Simulation summary

DFT-PBE predicts that cubic NbSrO3 (ε_[110] = -1.5%, uniaxial) has an energy difference ΔE with respect to the unstrained lattice of 1.645 meV/atom and an applied uniaxial stress (σ > 0 for tension) of -2.678 GPa. PET-MAD-S 1.6 (machine-learned potential) gives TaAs [P-6m2] (-1.5% biaxial strain in the (0001) plane) an energy difference ΔE with respect to the unstrained lattice of 5.814 meV/atom and an average in-plane stress (σ_xx + σ_yy)/2 (tensile > 0) of -3.678 GPa.